Calculations on a Mn dopant on a Co site (MnCo) in Co1 Pt1 Ru1 Ta1 (space group Pmmm, no. 47) (site fraction 1/8) with DFT (r2SCAN) (remark: doubtful) yield a substitution energy of -1.4 eV. With DFT (r2SCAN), we obtain for the (100) surface plane of Nb2 O8 Ti1 V1 (space group Cmmm, no. 65) (9.9 Å slab) a net moment of 0.2 μB/atom. Calculations on B8 Cr1 Nb1 (space group C2/m, no. 12) with rSCAN (remark: doubtful: it includes the strain energy of another functional's geometry) yield an energy of formation of -0.1 eV/atom. With HISS, we obtain for a slab model of the (010) surface of I5 In1 Tl4 (thickness ≈ 10 Å, Au substituted for the outermost In) an electron affinity of 3.4 eV.